First-principles data

r2SCAN+rVV10 predicts that the reaction Si-H + HCl → Si-Cl + H2 of one molecule with one Si-H bond in hydrogenated a-SiC containing 42 atom % H (Si40C44H60 supercell) (at one 1.49 Å bond picked for a low transition state and for a low product, with the attacked Si bonded to 1 H and 3 C, and the leaving H to 1 Si, in the product) (remark: the glass is a bond-switching model) has a Bader charge of the attacked Si of 2.79 e and a Bader charge of the molecule's Cl of -0.78 e.
r2SCAN+rVV10//rev-vdW-DF2 predicts that HCHO on Hf/N-terminated HfN(100) (remark: the same calculation in rev-vdW-DF2 missed its lab check on binding energies; the program warned about an electronic state) has a harmonic free energy of adsorption at 10 Pa (200 °C) of -1.61 eV, a harmonic free energy of adsorption at 10 Pa (300 °C) of -1.36 eV and a harmonic free energy of adsorption at 10 Pa (400 °C) of -1.11 eV.
HSE06 on r2SCAN geometries gives a Zn atom (bonded to 5 O; 2.72 Å from the defect) at interstitial H (charge +1; as a hydroxyl; nearest metals Ga at 2.3 Å, Zn at 2.4 Å, Ga at 2.5 Å, Zn at 2.7 Å and Ga at 2.9 Å) in amorphous InGaZnO_x (In/Ga/Zn molar ratio 1/2/1) (remark: such values missed their lab check; a learned potential made the glass) a quadrupole coupling C_Q of ⁶⁷Zn of 29.7 MHz.
ωB97M-V//ωB97X-D3(BJ) gives SiCl2(PH3)⁻(g, loosely bound complex) → SiCl(PH3)(g) + Cl⁻(g) (remark: not checked against measurements) a dissociation energy at 0 K of 1.64 eV.
DD-r2SCAN predicts that B on C's site next to P on C's site in 4H-SiC in P63mc (in its lowest form at each charge) (remark: its two charges lie on unlike sites or axes; not checked against measurements) has a transition level above valence band (+1/0) of 0.66 eV, a pressure coefficient of the transition level's height above the valence band (+1/0) of 5 meV/GPa and a pressure coefficient of the transition level's depth below the conduction band (+1/0) of -2 meV/GPa.
r2SCAN ΔSCF gives an O atom (neighbours In at 2.10 Å (which has 4 O), Zn at 2.14 Å (5 O), In at 2.16 Å (5 O), Zn at 2.24 Å (5 O)) in amorphous InGaZnO_x (In/Ga/Zn molar ratio 5/1/6) (pristine, quenched model 2) (remark: not checked against measurements; a learned potential made the glass) a core-level O 1s binding-energy shift (relative to its element's mean in the defect-free film) of 0.06 eV.
LAK + defect scattering theory gives Pt_W in cubic tungsten (W) in Im-3m a residual resistivity in the dilute limit of 13.5 μΩ cm per at.%.
PBEsol ΔSCF on r2SCAN+rVV10 geometries predicts that a C atom (bonded to 2 F and C, and to Rh of the surface; one of 2 alike) of intact adsorbed hexafluorobutadiene on clean Rh(111) surface (adsorbed at an areal density of 1.01/nm²) (remark: not checked against measurements) has a core-level C 1s binding-energy shift (relative to C bonded to 2 F and C in gaseous C4F6, after adding the adsorbate-free surface's work function) of -3.38 eV.
rev-vdW-DF2 gives an ordered monolayer of the amine C18H39N (R-NH2 → RNH2*, R = octadecyl) on adsorbate-free α-Al2O3(0001) (2.56 × 10¹⁴ molecules/cm², 1 per cell) a number of gauche bonds in the tails of 0 per cell, a mean number of bonds to the surface of 1 per molecule and a bond length from the molecule's N to the surface's Al of 1.98 Å.
r2SCAN meta-GGA gives the Si-terminated fluorite NiSi2(111) / about 10 Å of melt-quenched TaN / Si-terminated fluorite NiSi2(111) junction (most stable of 3 small samples, bottom-up order, parallel close-packed rows, the two leads twinned) (remark: a learned potential made the glass) a net Bader charge per area of the lower NiSi2 of -3.2 e/nm², a net Bader charge per area of the TaN of 3.3 e/nm² and a net Bader charge per area of the upper NiSi2 of 0.0 e/nm².
DFT (PBEsol) gives antipolar orthorhombic (Pbca) ZrO2 with Ca on 3.12% of the cation sites and compensating vacancies on 1.56% of the O sites (clamped to the polar phase's (111) plane at -3% biaxial strain, in its own lowest orientation, one quasi-random Zr31CaO63 cell) (remark: not checked against measurements) an energy relative to the polar Pca21 film of -19.0 meV per formula unit.
rev-vdW-DF2 predicts that the elementary step *CH2CH → *C2H2 + *H over Sc/Si-terminated ScSi(010) (lattice parameters ordered c < a < b) has a C-H distance in the transition state (breaking bond) of 1.53 Å, a magnitude of the transition state's imaginary frequency (rigid slab) of 947 cm-1, a net Bader charge on the adsorbate in the transition state of -2.04 e and a zero-point correction to the forward barrier of -0.13 eV.
ωB97X-D3(BJ) gives gaseous TaF5(PMe3) (name: pentafluoro(trimethylphosphine)tantalum) a zero-point energy of 3.447 eV.
r2SCAN meta-GGA predicts that a Mo atom (bonded to 10 Mo at 2.59 to 3.26 Å and 2 Hf at 2.96 to 3.55 Å; in the electrode's outer plane) in a stack of monoclinic HfO2(010) between Mo(110) electrodes (remark: one small model of the interface) has a Bader charge of Mo (ground state) of -0.34 e.
r2SCAN+rVV10 predicts that the reaction Ge-H* + SiMe3(NMe2) → Ge-SiMe3* + HNMe2 (SiMe3(NMe2) = (dimethylamino)trimethylsilane) on H/Ge(100)-(2×1) at one H per dimer atom (in-plane cell area 1.28 nm²) (remark: this method missed its lab check on barriers) has an activation barrier (from the adsorbed state) of 0.83 eV and a transition-state energy (relative to the separated reactants) of 0.37 eV.
HSE06 on r2SCAN geometries gives a Zn atom (bonded to 4 O at 1.90 to 2.05 Å) in amorphous InGaZnO_x (In/Ga/Zn molar ratio 2/1/1) (pristine, quenched model 2) (remark: such values missed their lab check; a learned potential made the glass; the sign means little, as η is near 1) a quadrupole coupling C_Q of ⁶⁷Zn of -16.4 MHz.
HISS predicts that Mn_Hf in monoclinic hafnium oxide in P21/c (μ_tot(q = +2) = 5 μB, μ_tot(q = +1) = 4 μB) (remark: the spin is unsure; the host also self-traps holes; such barriers missed their lab check, and real ones can be far lower) has a classical capture barrier from the configuration-coordinate curves (hole capture at charge +1) of 0.04 eV and a Marcus capture barrier (hole capture at charge +1) of 0.04 eV.
optB86b-vdW predicts that a 5-layer stack of MoS2 in AbA BcB AbA BcB CbC stacking (sites lettered from the bottom, anions in capitals) (remark: not checked against measurements) has a lattice constant (fixed at the lone layer's) of 3.161 Å, an interlayer binding energy (per interface) of 25.26 meV/Å², an electrostatic potential step (vacuum above minus below) of -59.5 mV and an out-of-plane 2D polarization (positive upward) of -0.527 pC/m.
PBEsol on rescaled r2SCAN geometries predicts that an unsupported Ø 0.87 nm nanowire with [110] axial orientation, made of cubic cobalt disilicide (CoSi2) in Fm-3m (18 atoms/cell, cell formula Co6Si12) (remark: not checked against measurements) has an excess energy over the bulk crystal (0 K) of 0.828 eV/atom and an excess energy per nominal surface area (0 K) of 2.32 J/m².
HSE06 on r2SCAN geometries gives an O atom (bonded to 2 In, 1 Ga and 1 Zn; 3.15 Å from the defect) at an O vacancy holding two H (charge +2; as one H on metal and a hydroxyl; the missing O was bonded to 2 In and 1 Ga; nearest metals Ga at 1.8 Å, In at 2.4 Å, Zn at 2.9 Å, In at 3.0 Å and In at 3.7 Å) in amorphous InGaZnO4 (cooled at 270 K/ps) (remark: such values missed their lab check; a learned potential made the glass; the sign means little, as η is near 1) a quadrupole coupling C_Q of ¹⁷O of 2.07 MHz.
TASK on r2SCAN+rVV10 geometries predicts that an orthorhombic (Pca2_1) Hf0.5Zr0.5O2(001) ferroelectric capacitor with Mo(110) electrodes at zero bias (8 cation planes thick, ordered alloy, bcc Mo strained to fit the film, abrupt single-domain model, polarization counted from cubic fluorite, with 1/2 O removed and 1/2 F added for each outermost cation at its top interface, polarized away from the top interface) (remark: not checked against measurements) has a shift of the top interface's electron barrier from the stoichiometric interface's of -0.09 eV.
DFT-LDA predicts that wurtzite AlN with Li on 12.5% of the cation sites and P on 12.5% of the cation sites (stress-free, one quasi-random Al36Li6P6N48 cell, single domain) (remark: not checked against measurements) has a piezoelectric constant e33 of 1.84 C/m², a piezoelectric constant e31 of -0.70 C/m², a piezoelectric constant e15 of -0.41 C/m² and a piezoelectric constant e31,f of a clamped film of -1.49 C/m².
HSE06 hybrid DFT gives F on O's site next to a vacancy of Si in α-quartz SiO2 in P3221 (charge 0, spin 1/2, about C1 symmetry, nucleus: Si with 4 O at 1.61 to 1.65 Å, 1.65 Å from the atom with the most spin) (remark: the isotropic part lacks core polarization) a principal ²⁹Si hyperfine value (smallest in size) of 41.2 MHz, a principal ²⁹Si hyperfine value (middle in size) of 44.7 MHz and a principal ²⁹Si hyperfine value (largest in size) of 45.2 MHz.
HSE06 hybrid DFT predicts that a Ge dangling bond (back-bonds to two Ge and one Si) near the interface of SiO2 on strain-relaxed Si0.25Ge0.75(001) (0.5 Å into the Si0.25Ge0.75 from interface 2, total charge +1, reaction: Ge-H + H on an anion → bare Ge + H2) (remark: one path at one site in one model; this method missed its lab check) has a forward barrier of 0.44 eV, a reverse barrier of 0.26 eV and a reaction energy (final less initial state) of 0.18 eV.
HSE06 on r2SCAN+rVV10 geometries gives B-doped wurtzite AlN with B on 6.25% of cation sites (cell relaxed to zero stress, single Al45B3N48 SQS, lowest-energy polarization inversion path found with no imposed uniformity, 48 f.u.) (remark: not checked against measurements) a switching barrier of 82.4 meV per formula unit.
rev-vdW-DF2 gives RuO(acac)/Ru(0001) (acac: acetylacetonate) (remark: this method missed its lab check) a formation energy (against Ru(s), CH4(g), H2O(g) and H2(g)) of 4.71 eV.
HSE06 on r2SCAN geometries gives a Zn atom (bonded to 4 O; 3.95 Å from the defect) at an O vacancy (charge 0; the missing O was bonded to 3 In and 1 Zn; nearest metals In at 1.2 Å, Zn at 2.1 Å, In at 2.3 Å, In at 3.1 Å and In at 3.2 Å) in amorphous InZnO_x (In/Zn = 1/2) (remark: such values missed their lab check; a learned potential made the glass; the structure isn't a minimum in HSE06) a quadrupole coupling C_Q of ⁶⁷Zn of 18.5 MHz.
rev-vdW-DF2 predicts that the reaction RhCp(CO)2* → Rh(cyclo[CCHCHCHCH])(CO)2* + H* on Si-terminated MnP-type RhSi(011) (axes b < a < c) has a C-H distance in the transition state (breaking bond) of 1.63 Å, a magnitude of the transition state's imaginary frequency (rigid slab) of 701 cm-1, a net Bader charge on the adsorbate in the transition state of -0.41 e and a zero-point correction to the forward barrier of -0.14 eV.
r2SCAN+rVV10 gives Co(CO)3(NO) on bare C54-phase TiSi2(001) (coverage 0.64 per nm², reacted: split into CoC3O3 (on Si and Ti), N (on Si and Ti) and O (on Si and Ti), 1 Co-N and 1 N-O bonds opened) (remark: not checked against measurements; the thin slab distorts; the surface is metastable, as it has a lower form; other products may be lower) a reactive adsorption energy from the gas (negative if exothermic) of -8.02 eV.
PBE0-D3(BJ)//ωB97X-D3(BJ) gives the gas-phase dissociative ionization e⁻ + HfF2(OH)2 → HfF2(OH) + OH⁺ + 2 e⁻ (remark: not checked against measurements) a thermochemical threshold energy at 0 K of 18.52 eV.
transition-state theory on r2SCAN+rVV10 gives one CH4 molecule in amorphous organosilicate dielectric (SiCOH) averaging 0.67 methyl groups per silicon atom (simulated as Si27C18O45H54) (at the limiting aperture of a single model cell, centered 1.69 Å from the closest atom of the undeformed glass, with a nearest contact of 2.03 Å from diffusant H to network H) (remark: not checked against measurements; the glass is a bond-switching model; uncertain by an order of magnitude or more; a real film may be far more permeable) a log10 of the permeability in mol/(m s Pa) (that cell's, dilute gas, 25 °C) of -26.1, a log10 of the permeability in mol/(m s Pa) (that cell's, dilute gas, 200 °C) of -21.8 and a log10 of the permeability in mol/(m s Pa) (that cell's, dilute gas, 400 °C) of -19.5.
RPBE//rev-vdW-DF2 gives the reaction MoH2Cp2* → MoHCp2* + H* on Mo/N-terminated β-Mo2N(001) (remark: this method puts whole depositions too far uphill) a reaction energy (each species adsorbed separately) of 0.34 eV.